Computed values

When MgCd3S2Se2 (R3m) (-2% biaxial strain in the (0001) plane) is calculated with DFT-r2SCAN, the strain energy is 7.361 meV per atom and the avg. in-plane stress (+ = tension) is -2.882 GPa.

When CuAu-ordered Ga0.5Al0.5As (P-4m2) (biaxially strained by -2.25% in the (100) plane) is calculated with DFT (LDA), the strain energy is 11.19 meV per atom and the avg. in-plane stress (+ = tension) is -3.591 GPa.

When AgCuGa2Te3S (Cm) (+3% biaxial strain in the (001) plane) is calculated with DFT-PBEsol, the strain energy is 8.212 meV per atom and the avg. in-plane stress (+ = tension) is 1.645 GPa.

We ran CHGNet 0.3.0 (machine-learned potential) on scheelite-type ZrGeO4 (biaxially strained by +4.5% in the (001) plane, cell otherwise fixed) and found that its strain energy is 62.62 meV per atom and its avg. in-plane stress (+ = tension) is 18.89 GPa.

When AlSb (P42/mnm) (-1.5% uniaxial strain along [110], other dimensions held) is calculated with SCAN+rVV10, the strain energy is 1.700 meV per atom and the σ_uniaxial (tensile > 0) is -1.160 GPa.

We ran DFT-r2SCAN on Zn2Cd2S3Te (R3m) (biaxially strained by -1% in the (0001) plane) and found that its strain energy is 1.585 meV per atom and its avg. in-plane stress (+ = tension) is -1.044 GPa.

We ran r2SCAN+D3(BJ)-ATM on MgCaO2 (Pmmn) (biaxially strained by +0.8% in the (001) plane) and found that its strain energy is 1.349 meV per atom and its avg. in-plane stress (+ = tension) is 2.329 GPa.

We ran DFT-PBEsol on Ba4SrTe5 (R-3m) (+1.2% uniaxial strain along [0001]) and found that its strain energy is 0.580 meV per atom and its σ_uniaxial (tensile > 0) is 0.386 GPa.

We ran WC on tetragonal GaAgS2 (uniaxial [001] strain of +1.5%, laterally clamped) and found that its strain energy is 1.248 meV per atom and its σ_uniaxial (tensile > 0) is 1.223 GPa.

When As2Se3 (C2/m) (uniaxial strain ∥ [100]: -3%) is calculated with PET-OMat-S+D3(BJ) (machine-learned potential), the strain energy is 3.063 meV per atom and the σ_uniaxial (tensile > 0) is -1.498 GPa.

When PdF4 (Fdd2) (biaxially strained by +2.4% in the (001) plane) is calculated with r2SCAN+D3(BJ)-ATM, the strain energy is 4.539 meV per atom and the avg. in-plane stress (+ = tension) is 2.478 GPa.

We ran SevenNet-l3i5 (machine-learned potential) on Y2ScInN4 (Cmmm) (-3% uniaxial strain along [010]) and found that its strain energy is 7.924 meV per atom and its σ_uniaxial (tensile > 0) is -6.521 GPa.